Computed values

compound & symmetry & case & method & remark & result \\
\hline
Ba2CuZn & P63/mmc & Cd substituting for Cu, 1 in 8 & r²SCAN & - & mean density of states in a window of roughly ±0.4 eV centred on E$_{F}$ 0.862 states/eV per atom \\
In$_{5}$Ga$_{3}$Te$_{4}$Se$_{4}$ & Cm & neutral In monovacancy (site 5 of 5), supercell size: 48 atoms & r²SCAN+D3(BJ) & doubtful: the moment doesn't fit the electron count, so bands are partly filled on this k-mesh & theoretical largest energy gap near the Fermi level 0.453 eV; theoretical energy gap between occupied and unoccupied states 0.000 eV \\